First-principles data

K2NaAlBi2 (Ibam) by r2SCAN+rVV10 => E_f -0.49 eV/atom
ordered Ga₀.₇₅Al₀.₂₅N (Cm, No. 8) by r2SCAN meta-GGA => E_f -0.89 eV/atom
Dy₂Ge₆O₂Se₇ (P-3m1, No. 164) by r2SCAN+rVV10 => E_f -1.12 eV/atom
AlN (Pmn2₁, No. 31) by r2SCAN meta-GGA => E_f -1.61 eV/atom [measured: AlN (hexagonal, P63mc): formation enthalpy = -318 kJ/mol (298 K)]